Calculated properties

ErZn12 (I4/mmm) / r2SCAN / energy cost of the most favourable interchange of two atoms of different species: 1.75 eV
SrInAs (Pnma) / r2SCAN / formation energy: -0.9 eV per atom